DFT results

Compound, Theory, Remark, ΔE_mix vs. F-43m AlAs and F-43m GaAs [meV per atom]
CuAu-I Al0.5Ga0.5As, hybrid DFT (HSE06), doubtful: it includes the strain energy of another functional's geometry, 2.671